Simulation summary

formula & space group & case & method & remark & result \\
\hline
HfIrCoAl & F$\bar{4}$3m & - & DFT-LDA & doubtful: the smearing may have much effect on the result & highest spin magnetic moment among all atomic sites 0.482 Bohr magnetons \\
Zr$_4$InB$_2$S & P$\bar{6}$m2 & - & SevenNet-0 (machine-learned potential) & - & E$_f$ -0.89 eV/atom \\
CdZnGe$_2$P$_4$ & I$\bar{4}$ & - & r²SCAN & - & unit-cell parameter a 5.594 Å; cell length c 10.82 Å; D$_{calc}$ 4.384 g/cc; average nearest-neighbor distance ⟨d$_{NN}$⟩ 2.364 Å \\
La$_3$YSe$_4$ & Pm$\bar{3}$m & - & PET-OMAD-S (machine-learned potential) & - & G$_H$ 18.78 GPa; polycrystalline Young's modulus (Hill) 51.33 GPa; max. Γ phonon freq. (computed cell) 187.9 cm⁻¹; mixing energy relative to LaSe and YSe in the Fm$\bar{3}$m structure 20.53 meV per atom; Poisson's ratio (Hill) 0.366; longitudinal acoustic velocity (polycrystalline average) 3.705 km/s \\
Bi$_2$Sn$_2$O$_7$ & C2/m & under 12 GPa & r²SCAN & - & static dielectric constant ε$_0$ 31.6 \\
V$_2$Cr$_3$ & I4/mmm & - & DFT-LDA & - & N(E) within ~0.2 eV of E$_F$ 0.618 states/eV per atom \\
TaAg$_3$Zn$_2$ & P4/mmm & - & r²SCAN & - & ρ$_0$ × λ (∥ c) 15.81 10⁻¹⁶ Ω m² \\
HfAuLi$_2$ & F$\bar{4}$3m & - & vdW-DF3-opt2 & - & E$_f$ -0.19 eV/atom \\